With rev-vdW-DF2, we obtain for monoclinic K2NaInBr4 (P2/m) (remark: doubtful) a direction-averaged hole mass m_h (harmonic mean) of 1.200 mₑ. With r2SCAN meta-GGA, we obtain for rhombohedral Sr2LaNbO6 (R-3) (remark: doubtful) a direction-averaged hole mass m_h (harmonic mean) of 3.139 mₑ. With DFT-LDA, we obtain for monoclinic NaAlS2 (C2/c) (remark: doubtful: it relaxed to a cell whose proportions differ from the given one's by over 8%) a direction-averaged hole mass m_h (harmonic mean) of 0.644 mₑ, a Voigt–Reuss–Hill shear modulus of 17.30 GPa, an aggregate Young's modulus Y (VRH) of 43.43 GPa, a maximum zone-centre vibrational frequency of the computational cell of 500.8 cm⁻¹, an isotropic Poisson ratio (VRH) of 0.255 and a polycrystalline longitudinal sound velocity of 4.705 km s⁻¹. Calculations on monoclinic ordered Ga0.25Al0.75As0.75Sb0.25 (Cm) with r2SCAN+rVV10 yield a direction-averaged hole mass m_h (harmonic mean) of 0.212 mₑ.